Simulation summary

CaMg4Y (P-6m2), +1.6% biaxial strain in the (0001) plane / PBEsol / average volume per atom 27 Å³/atom
ordered Zr0.75Ti0.25N (Pmmm, no. 47), -0.8% isotropic strain within the (010) plane / PBE / length of lattice vector a 3.172 Å / lattice parameter b 4.546 Å / unit-cell parameter c 6.343 Å / mass density 6.854 g/cm3 / mean distance to the closest neighbouring atom 2.223 Å / minimum distance from Zr to its nearest neighbors 2.222 Å
ScTaO2 (Pnnm, no. 58), under biaxial strain of +1% in the (100) plane, other dimensions fixed / MACE-MPA-0 (machine-learned potential) (remark: doubtful: it relaxed to a cell whose proportions differ from the given one's by over 8%) / elastic strain energy 3.848 meV atom⁻¹ / mean in-plane stress σ∥ (positive = tensile) 5.232 GPa
ordered Mg0.25Cd0.25Zn0.5O (Amm2, no. 38), +1.6% [010] uniaxial strain / vdW-DF-cx / min. optical phonon freq. at Γ (imag. as negative) 32.64 cm-1
HfSn3O8 (P-42m, no. 111) / PBEsol / hole conductivity effective mass (directional harmonic mean) 1.343 m_0
ordered Ba0.5Sr0.5HfO3 (P4/mmm, no. 123), +1% [110] uniaxial strain / PET-OMAD-S+D3(BJ) (machine-learned potential) / average volume per atom 14 Å³/atom
TaSi4C5 (R3m, no. 160) / PET-MAD-S 1.6 (machine-learned potential) / average volume per atom 11 Å³/atom
Sr3Rh2O7 (I4/mmm, no. 139) / MACE-MPA-0 (machine-learned potential) / elastic tensor component C44 47.02 GPa / ν_VRH 0.317 / longitudinal sound velocity vl (polycrystalline) 5.712 km/s / transverse sound velocity vt of the polycrystalline aggregate 2.958 km/s / θD from the mean sound velocity 413.0 K
SrCd3F8 (Pm-3m, no. 221) / GW (G0W0@PBE) / calculated smallest valence-to-conduction band gap at the same k-point 6.186 eV
CuSbS2O8 (Pm, no. 6) / GW (G0W0@PBE) / calculated electronic band gap 1.3 eV
BeSc3PS4 (P-43m, no. 215) / revTPSS / average volume per atom 20 Å³/atom
CdZnCl4, sheet, +3.6% biaxial strain in its plane / PBEsol / calculated smallest valence-to-conduction band gap at the same k-point 3.686 eV
InAl2As2Sb (Imm2, no. 44), +1.6% strain along the [010] axis, no transverse cell relaxation / PBEsol / calculated electronic band gap 0.5 eV
Ga4Al2P3As3 (P3m1, no. 156), +0.5% [11-20] uniaxial strain / HSE06@PBE / calculated smallest valence-to-conduction band gap at the same k-point 1.555 eV
Hf3Nb2N5 (R-3m, no. 166), at 12 GPa / r2SCAN / electronic density of states near the Fermi level (within about 0.2 eV) 0.320 states/eV per atom
Na3As-type trisodium antimonide, under biaxial strain of +2.4% in the (11-20) plane, other dimensions fixed / HSE06@PBE / calculated smallest valence-to-conduction band gap at the same k-point 0.867 eV [experiment: unstrained Na3Sb (α, P63/mmc): band gap = 1.1 eV]